DFT results

| crystal | space group | case | theory | remark | result |
|---|---|---|---|---|---|
| SrNb2Ir2 | I4/mmm | - | r2SCAN | - | lattice parameter along the a axis 4.497 Å; length of lattice vector c 10.52 Å; theoretical density 10.27 g cm⁻³; average nearest-neighbor distance 2.762 Å |
| Sb6O8S | R-3 | - | PBEsol | - | volume 16.9 Å^3/atom |
| CaTiB4 | P6/mmm | - | r2SCAN | - | mean density of states in a window of roughly ±0.2 eV centred on EF 0.306 states/eV per atom; free-carrier plasma energy averaged over all directions 4.450 eV; basal-plane Drude plasma energy ħω_p 4.838 eV; c-axis Drude plasma frequency 3.550 eV; (ρλ)_avg over directions 12.77 10⁻¹⁶ Ω m²; product of resistivity and electron mean free path in the ab plane 11.01 10⁻¹⁶ Ω m² |
| Ti6SiAs | Pm-3 | - | PBEsol | without LO-TO splitting | highest phonon wavenumber at q = 0 (without LO–TO splitting) 320 cm-1 |
| Al3P2Sb | I-4m2 | uniaxial strain ∥ [001]: +1% | TASK | - | calculated energy gap 1.71 eV |
| Te2O3F2 | P-1 | +2% biaxial (001) strain at constant perpendicular cell length | HSE06+D3(BJ) | - | calculated energy gap 4.80 eV |
| TaNi5 | Cmmm | - | vdW-DF-C09 | - | mean density of states in a window of roughly ±0.2 eV centred on EF 0.822 states/eV per atom |
| TiGeO4 | I41/a | - | HSE06 | - | calculated energy gap 4.31 eV |
| Cs2LiIrCl6 | Fm-3m | - | PBEsol | - | polycrystalline shear wave velocity 1.602 km s⁻¹; θD from the mean sound velocity 182.6 K |
| ScAl4N5 | I-4m2 | - | r2SCAN | - | lowest Γ-point phonon frequency excluding acoustic modes (imaginary reported as negative) 144.8 cm-1; average κL at room temperature 103.6 W m-1 K-1; phonon thermal conductivity perpendicular to the c-axis at room temperature 132.8 W m-1 K-1; average lattice thermal conductivity of the isotopically pure crystal at room temperature 103.7 W m-1 K-1 |
| Zn2HfO4 | C2/m | -0.5% biaxial strain in the (010) plane | HSE06 | - | lattice parameter along the a axis 11.12 Å; b-axis lattice constant 3.269 Å; length of lattice vector c 5.158 Å; theoretical density 6.906 g cm⁻³; average nearest-neighbor distance 1.944 Å; shortest center-to-vertex distance in the Zn coordination polyhedron 1.890 Å |
| CoNi3Cu2Sn2 | Fmmm | at 6 GPa | PBEsol | without LO-TO splitting | highest phonon wavenumber at q = 0 (without LO–TO splitting) 290 cm-1 |